Ti2ZrMoC4 (C2/m) | DFT-PBEsol | lowest Γ-point phonon frequency excluding acoustic modes (imaginary reported as negative): 167.3 cm⁻¹
Fe3Pt2Ni5 (P3m1) | EAM (force field) | lowest Γ-point phonon frequency excluding acoustic modes (imaginary reported as negative): 26.65 cm⁻¹
Ge2IrLa (Cmcm) | DFT-PBEsol | lowest Γ-point phonon frequency excluding acoustic modes (imaginary reported as negative): 51.04 cm⁻¹
As4GePbZn2 (I-42m) | MACE-MPA-0 (machine-learned potential) | lowest Γ-point phonon frequency excluding acoustic modes (imaginary reported as negative): 52.20 cm⁻¹